When AcPt2Ge2 (space group I4/mmm) is calculated with the learned potential PET-MAD (at r2SCAN's structures), the MLIP formation energy is -0.895 eV per atom, the energy above the mixture or the other candidate (machine-learning potential) is -15 meV per atom and the residual pressure from a machine-learned potential at the DFT-optimized cell is 0.0 GPa. We ran the learned potential PET-OMATPES (at r2SCAN's structures) on Na₂Mn(SO₄)F₂ (space group C2/c, monoclinic) and found that its MLIP formation energy is -2.305 eV per atom, its energy above the mixture or the other candidate (machine-learning potential) is 18 meV per atom and its residual pressure from a machine-learned potential at the DFT-optimized cell is -1.1 GPa.